First-principles data

r2SCAN with a full core hole run on amorphous oxide of In and Ga in the atomic ratio 2:1, O atom (neighbours Ga at 1.85 Å (which has 4 O), In at 2.22 Å (6 O), In at 2.33 Å (6 O), In at 2.38 Å (6 O)), melt-quench model no. 7, without defects, 1 eV smearing, energy calibration from the experimental ZnO peak position (remark: such values missed their lab check; a learned potential made the glass) finished: onset of the O K-edge absorption (where the cross-section reaches 0.25 Mb) = 531.95 eV, centroid of the O K-edge absorption (over 528 to 548 eV) = 538.09 eV, peak energy of the O K-edge absorption (1st of 2 peaks) = 534.1 eV, peak energy of the O K-edge absorption (2nd of 2 peaks) = 537.1 eV
r2SCAN with a full core hole run on InGaZnO4 (amorphous, low density, 4.75 g/cm³), mean spectrum of 8 random O atoms, melt-quench model no. 5, without defects, 1 eV smearing, energy calibration from the experimental ZnO peak position (remark: such values missed their lab check; a learned potential made the glass) finished: onset of the O K-edge absorption (where the cross-section reaches 0.25 Mb) = 532.18 eV, centroid of the O K-edge absorption (over 528 to 548 eV) = 538.61 eV, peak energy of the O K-edge absorption (the only peak) = 535.5 eV
r2SCAN with half a core hole run on amorphous oxide of In and Zn in the atomic ratio 1:2, O atom (neighbours Zn at 2.02 Å (which has 4 O), Zn at 2.06 Å (4 O), Zn at 2.09 Å (4 O), In at 2.12 Å (5 O); 2.34 Å from the defect) at an O vacancy (charge +2; the missing O was bonded to 3 In and 2 Zn; nearest metals Zn at 2.2 Å, In at 2.4 Å, In at 2.4 Å, Zn at 2.4 Å and In at 2.6 Å), smeared by 1 eV, energy axis anchored to the peak position measured for ZnO (remark: such values missed their lab check; a learned potential made the glass) finished: onset of the O K-edge absorption (where the cross-section reaches 0.25 Mb) = 531.45 eV, centroid of the O K-edge absorption (over 528 to 548 eV) = 538.62 eV, peak energy of the O K-edge absorption (1st of 3 peaks) = 534.0 eV, peak energy of the O K-edge absorption (2nd of 3 peaks) = 538.1 eV, peak energy of the O K-edge absorption (3rd of 3 peaks) = 544.4 eV
r2SCAN with a full core hole run on amorphous Ga-Zn oxide (Ga:Zn = 1:5), O atom (neighbours Zn at 1.84 Å (which has 4 O), Zn at 1.98 Å (4 O), Zn at 1.99 Å (4 O), Zn at 2.09 Å (4 O)), defect-free, quenched sample 5, 1 eV broadening, energy scale calibrated to ZnO's measured peak (remark: such values missed their lab check; a learned potential made the glass) finished: onset of the O K-edge absorption (where the cross-section reaches 0.25 Mb) = 532.04 eV, centroid of the O K-edge absorption (over 528 to 548 eV) = 538.65 eV, peak energy of the O K-edge absorption (1st of 3 peaks) = 535.7 eV, peak energy of the O K-edge absorption (2nd of 3 peaks) = 539.3 eV, peak energy of the O K-edge absorption (3rd of 3 peaks) = 545.3 eV